DFT results

At the DFT (PBEsol) level, cubic CoPt7 intermetallic (space group Fm-3m) shows a volume of 14.6 Å³ per atom. At the r2SCAN meta-GGA level, monoclinic vanadium phosphide VP4 (space group C2/c) (+1% biaxial strain parallel to (100)) shows a density of states within about 0.2 eV of the Fermi level of 0.469 states/eV per atom, an energy relative to the unstrained cell of 2.307 meV/atom and a mean in-plane stress, positive in tension of 2.327 GPa. At the BLYP+D3 level, orthorhombic ordered SrSe0.25Te0.75 (space group Cmmm) (uniaxially strained by +2.4% along [100]) (remark: doubtful) shows a mean electron effective mass of 0.34 electron masses. At the AM05 level, tetragonal Y2PtZn intermetallic (space group P4/mmm) shows a volume of 21.2 Å³ per atom. At the r²SCAN+SOC level, monoclinic Sc3Au2Ga4 intermetallic (space group C2/m) shows a volume of 18.1 Å³ per atom. According to MACE-MPA-0 (machine-learned potential), tetragonal MgIn2 intermetallic (space group I4/mmm) (uniaxially strained by +4.5% along [110]) (remark: without LO-TO splitting) has a highest zone-center phonon frequency of 169 cm⁻¹. At the HSE06+D3 level, rhombohedral zirconium titanium tin sulfide ZrTiSnS6 (space group R-3) (R-3 ordering, 100% unlike pairs) shows a density of 3.738 g/cm³, a mean distance to the nearest neighbour of 2.461 Å, a lattice constant a of 6.195 Å and a lattice constant c of 36.10 Å. At the HSE06+D3 level, monoclinic C4H6O2 (space group P2_1/c) (at a pressure of 1.5 GPa) shows a longest distance from C to its first shell of neighbours of 1.499 Å and a change in volume of -9.251 %. At the DFT (PBEsol) level, tetragonal K5Co2S4Br (space group I4mm) shows a formation energy of -0.92 eV per atom. According to Stillinger-Weber (force field), monoclinic ordered Zn0.2Cd0.8Se0.4Te0.6 (space group Cm) has a lowest optical phonon at the zone centre (negative if imaginary) of 48.82 cm⁻¹. According to r²SCAN+rVV10, orthorhombic Cr2B ((001)-plane biaxial strain: +3.6%, cell clamped out of plane) has a density of states within about 0.4 eV of the Fermi level of 0.805 states/eV per atom. According to PET-OMAD-S (machine-learned potential), rhombohedral PbGeSe2 (space group R-3m) has a formation energy of -0.37 eV per atom. At the MACE-MPA-0 (machine-learned potential) level, monoclinic RbKMoCl4Br2 (space group C2) (uniaxially strained by -2.4% along [001]) shows an energy relative to the unstrained cell of 0.763 meV/atom and a uniaxial stress, positive in tension of -0.295 GPa. At the r2SCAN meta-GGA level, triclinic ordered Mg0.2Cd0.4Zn0.4O (space group P1) shows a mean electron effective mass of 0.18 electron masses. At the mBJ level, monoclinic cadmium manganese selenide CdMnSe2 (space group Cm) (-1.6% biaxial strain parallel to (001)) shows a largest spin moment on one atom of 4.226 μB. At the MACE-MPA-0 (machine-learned potential) level, trigonal V2Ru intermetallic (space group P-3m1) shows a formation energy of -0.29 eV per atom. According to WC, cubic MnCu2Ga intermetallic (space group Fm-3m) (I4/mmm symmetry prior to optimization) has a density of states within about 0.2 eV of the Fermi level of 0.337 states/eV per atom, a mean Fermi velocity of 7.412 10⁵ m/s, a spin polarisation near the Fermi level of -0.07 % and a largest spin moment on one atom of 3.438 μB. According to HISS, wurtzite AlN (space group P63mc) (+2.25% shear strain between [11-20] and [1-100]) has a calculated band gap of 6.76 eV. Measurements on unstrained AlN (2H, P63mc) find a band gap of 6.2 eV (direct). According to HSE06 hybrid DFT, ScCoBC (space group Pmm2) has a density of states within about 0.4 eV of the Fermi level of 0.318 states/eV per atom. At the r2SCAN meta-GGA level, orthorhombic TaV3Ir2Co4 intermetallic (space group Cmmm) (remark: doubtful: the cells may differ in a second way, such as a distortion that only some of them made, so their differences needn't come from the stated change) shows an energy relative to the Amm2 order of -15.64 meV/atom. At the PET-MAD-S 1.6 (machine-learned potential) level, rhombohedral VHfCN (space group R3m) shows a formation energy of -1.22 eV per atom. According to r2SCAN meta-GGA, tetragonal Ti5WIr4 intermetallic (space group P4/mmm) (remark: doubtful: it includes the strain energy of another functional's geometry) has a formation energy of -0.76 eV per atom. According to r2SCAN meta-GGA, tetragonal magnesium manganese oxide Mg7MnO8 (space group P4/mmm) (uniaxially strained by +1% along [110]) has an onset of strong absorption (10 per μm) of 5.630 eV, a reflectance at 589 nm of 7.894 %, a refractive index at 589 nm of 1.782, an extinction coefficient at 589 nm of 0.000, a refractive index at 193 nm of 2.067 and an extinction coefficient at 193 nm of 0.300. According to LAK, rhombohedral BaCaPBr (space group R-3m) has a mean electron effective mass of 0.71 electron masses.